DFT results

When the etch step (*O)SiF3 + HCl(g) → *OH + SiClF3(g) (HCl breaking the last Si-O back bond; once the site has reacted with 2 HF) on (101) face of α-cristobalite SiO2 carrying 4.9 NH2 per nm² (1.63 nm² cell) is calculated with r2SCAN+rVV10 (remark: not checked against measurements; a better way to the gas may need less; the surface is metastable, as it has a lower form), the energy required to desorb the volatile reaction product is 0.48 eV.
When a defect pair of a nitrogen self-interstitial and a zirconium substitutional on aluminum in w-aluminium nitride (charge 0, Cs symmetry, local vibrational mode: the only one) is calculated with PBEsol at r2SCAN's lattice, the vibrational frequency in the harmonic approximation is 1105 cm-1.
When the reaction Ru(cymene)(tmm)* → Ru(CH2C(CH)CH2)(cymene)* + H* on Ru(0001) precovered with 1.9 tmm per nm² (1.59 nm² cell, cymene: p-cymene, tmm: trimethylenemethane) is calculated with harmonic transition-state theory on rev-vdW-DF2 (remark: this method missed its lab check on clean surfaces' barriers; the barrier may be too low, as DFT didn't follow the whole path; any barrier to entering the layer is left out; may be too fast, as any rise to the separated fragments isn't counted), the log10 of the reactive uptake coefficient at 300 °C, excluding site blocking by the layer is -0.1.
We ran LAK on r2SCAN geometries on an In atom (bonded to 6 O at 2.10 to 2.30 Å) in non-crystalline In–Ga–Zn oxide with [In]:[Ga]:[Zn] = 2:1:3 (defect-free, quenched sample 5) (remark: such values missed their lab check, which had only other elements; a learned potential made the glass) and found that its C_Q(¹¹⁵In) is -182 MHz.
When diffusion of the interstitial F along the Σ5 (310)[001] symmetric tilt grain boundary in θ-CuAl2 is calculated with PBEsol (remark: not checked against measurements), the segregation energy relative to the same defect in bulk CuAl2 (negative = favourable) is -0.03 eV.
We ran RPBE on r2SCAN geometries on an indium interstitial defect in Ta5N6 [No. 193] (remark: not checked against measurements; it pushes an atom of Ta off its site) and found that its dissolution energy of In, referenced to bulk In is 5.19 eV.
When Nb3B4 [No. 71] (averaged over orientations, single crystal with fully diffuse surfaces) is calculated with r2SCAN + SOC + a Boltzmann size-effect model (remark: not checked against measurements; its bulk resistivity comes from a calculation that missed its lab check), the film resistivity ρ at t = 5 nm, T = 295 K is 20.1 micro-ohm cm, the film resistivity ρ at t = 10 nm, T = 295 K is 15.2 micro-ohm cm, the film resistivity ρ at t = 20 nm, T = 295 K is 12.5 micro-ohm cm and the film resistivity ρ at t = 50 nm, T = 295 K is 10.9 micro-ohm cm.
We ran HSE06-D3(BJ)//r2SCAN+rVV10 on the etch step Br2(g) → Br (on 1 O) + Br (on 1 Zr) (Br2 breaking its Br-Br bond) on bare monoclinic ZrO2(-111) (1.33 nm² cell) (remark: not checked against measurements) and found that its E_ads of the reactant (negative if bound) is -0.90 eV and its ΔE (separated reactants → product) is -0.82 eV.
When a defect pair of a tin substitutional on hafnium and a lanthanum substitutional on hafnium in baddeleyite-type hafnium dioxide (charge -1, atom: Sn with 6 O at 1.97 to 2.14 Å, part of the defect) is calculated with r2SCAN ΔSCF (remark: such values missed their lab check, which had only other elements), the Sn 3d BE shift referenced to the tin-on-hafnium defect with charge 0 is -0.29 eV, the initial-state component of the Sn 3d XPS chemical shift, referenced to tin substituting for hafnium in the 0 charge state is -0.33 eV and the core-hole screening contribution to the Sn 3d binding-energy shift with respect to substitutional Sn_Hf with charge 0 is 0.04 eV.
We ran HSE06 (relaxed in HSE06) on interstitial H in amorphous In-Sn-Zn-O with an In:Sn:Zn atomic ratio of 1:1:1 (150-atom sample no. 3, Fermi level at the conduction band minimum, against ½H2) (remark: a learned potential made the glass; not checked against measurements) and found that its defect formation energy at the lowest-energy site, q = +1 is -1.23 eV and its most-stable-site formation energy (charge -1, only hydridic H counted at -1) is 0.94 eV.
We ran RPBE ΔSCF on r2SCAN+rVV10 geometries on a C atom (bonded to H, O and C, and to Co of the surface) of intact adsorbed butanal on bare Co(0001) (coverage 1.19 per nm²) (remark: not checked against measurements) and found that its core-level C 1s binding-energy shift (relative to C bonded to H, O and C in gaseous butanal, after adding the adsorbate-free surface's work function) is -3.90 eV.
We ran PBEsol + harmonic transition-state theory on rescaled r2SCAN geometries and vibrations on boron hopping between interstitial positions in ruthenium oxide (RuO2) [No. 136] (in the slowest direction, within the (001) plane) (remark: not checked against measurements; run without spin, though r2SCAN would give the crystal moments) and found that its base-10 logarithm of the diffusivity D (m²/s) at 100 °C is -37.0, its base-10 logarithm of the diffusivity D (m²/s) at 400 °C is -23.2, its base-10 logarithm of the diffusivity D (m²/s) at 800 °C is -16.8, its diffusion Ea (local Arrhenius slope, 400 °C) is 2.30 eV and its log10 of the diffusion pre-exponential factor D0 (m²/s) at 400 °C is -6.0.
We ran LAK with a full core hole on r2SCAN geometries on an O atom (neighbours Zn at 1.96 Å (which has 4 O), Zn at 2.01 Å (4 O), Zn at 2.03 Å (4 O), In at 2.14 Å (5 O)) in amorphous In-Zn oxide (In:Zn = 1:3) (defect-free, quenched sample 7, 1 eV broadening, energy scale calibrated to ZnO's measured peak) (remark: such values missed their lab check; a learned potential made the glass) and found that its O K-edge absorption onset at a cross section of 0.25 Mb is 531.97 eV, its center of gravity of the O K-edge absorption from 528 to 548 eV is 538.51 eV, its oxygen K-edge absorption peak energy (1st of 3 peaks) is 534.5 eV, its energy of the 2nd of 3 peaks in the O K-edge XANES is 536.7 eV and its energy of the 3rd of 3 peaks in the O K-edge XAS spectrum is 545.8 eV.
We ran rev-vdW-DF2 on an ordered monolayer of the amine C8H19N (R-NH2 → RNH2*, R = octyl) on uncovered (110) surface of GeO2 with the rutile structure (3.74 molecules per nm², 2 per cell) (remark: this kind of calculation missed its lab check; sensitive to the slab's thickness; such changes were mostly too negative) and found that its work function change upon coating (vacuum level shift, no band bending) is -3.23 eV.
When a ruthenium interstitial defect in zinc blende gallium(III) arsenide [No. 216] (net spin 1 μB at charge +1 and 2 μB at charge 0) is calculated with HSE06, the trap level Et − Ev (+/0) is 0.59 eV and the trap depth Ec − Et (+/0) is 0.76 eV.
When a Zn atom (bonded to 5 O; 2.86 Å from the defect) at an O vacancy with one H 2.7 Å away (charge -1; as H on metal; the missing O was bonded to 1 In and 2 Zn; the metals nearest to the vacant site are Zn at 1.2 Å, Zn at 1.8 Å, In at 2.3 Å, Ga at 2.9 Å and Ga at 2.9 Å) in am-InGaZnO4 is calculated with HSE06 on r2SCAN geometries (remark: such values missed their lab check; a learned potential made the glass; metals trap two of the electrons, and in HSE06 such forms are almost never as stable as charge +1), the nuclear quadrupole coupling constant C_Q of ⁶⁷Zn is -14.6 MHz.